DFT results

r²SCAN predicts that the Ba-Ni-Au-Sn compound BaNiAuSn2 in P4/nmm has a barium 5d density of states at the Fermi energy per eV per barium atom of 0.53, a nickel 3d density of states at the Fermi energy per eV per nickel atom of 0.55, a gold 5d density of states at the Fermi energy per eV per gold atom of 0.12, a tin 5s density of states at the Fermi energy per eV per tin atom of 0.046 and a tin 5p density of states at the Fermi energy per eV per tin atom of 0.54.
r²SCAN predicts that Sr2PtIrO6 (strontium platinum iridium oxide) in C2/m has an electron effective mass mn* (density of states) of 13 m₀, an effective density of states in the conduction band at 300 K of 1.1e+21 cm⁻³, a spacing of the two lowest conduction bands in the spin channel of the CBM of 0.00 eV, a hole effective mass of 1.5 m₀, a valence-band density-of-states effective mass of 2.5 m₀ and a hole effective density of states (Nv) at 300 K of 1e+20 cm⁻³.
r2SCAN shifted to the HSE06 gap with spin–orbit coupling gives Bi3Ga5O12 in Ia-3d a photon energy hν at the 10 per micron onset of direct absorption of 4.14 eV, a direct absorption coefficient at 589 nm of 0.00 per μm and an ideal solar cell efficiency for a 0.5 μm thick absorber with direct absorption only of 0.0 %.
r²SCAN gives the 193Ir Mössbauer spectrum of ScRhIrIn in F-43m an Ir isomer shift relative to Ir metal of -0.44 mm/s and an Ir quadrupole splitting of 0.00 mm/s.
r²SCAN predicts that the Ca-In compound Ca5In2 in Ibam has an optical reflectivity R at 450 nm of 58 %, an optical reflectivity R at 550 nm of 58 %, an optical reflectivity R at 633 nm of 58 % and an optical reflectivity R at 650 nm of 58 %.
r²SCAN predicts that Co3FeS4 (cobalt iron sulfide) in P-43m has a Drude plasma frequency of 1.96 eV, a Fermi-surface rms average of vF of 2.72 ×10⁵ m/s, a ρ·λ of 36.5 ×10⁻¹⁶ Ω m² and a degree of spin polarization of the current of -100 %.
HSE predicts that Ba8Bi4O17 in Cm has a calculated lowest direct bandgap of 1.90 eV, a calculated E_gap with SO coupling of 1.87 eV and a calculated lowest direct bandgap including spin-orbit interaction of 1.87 eV.
r²SCAN predicts that the Pd-Cu-Bi compound Pd6CuBi in P4/mmm has a small-sphere absorption in water over the 400–700 nm range of 14 μm²/μm³ and a small-sphere absorption in water over the 700–1350 nm range of 4.1 μm²/μm³.
r²SCAN gives DyNi10Si2 (dysprosium nickel silicide) in P4/nmm a Fermi-level density of states of 0.73 per eV per atom.
r²SCAN gives the Zr-Ta-Zn compound Zr3TaZn8 in R3m a formation enthalpy of -0.29 eV/atom.
r²SCAN gives In5Te (indium telluride) in Cm a colour parameter L* of 89, a redness (a*) of -1, a b* (CIELAB color) of 0.00 and a chroma (C*ab) of 1.
r²SCAN gives AlB2-type CaGa2 in P6/mmm a C11 of 135 GPa, a C12 of 27.3 GPa, a C13 of 31.4 GPa, a C33 of 49.8 GPa and a C44 of 29.9 GPa.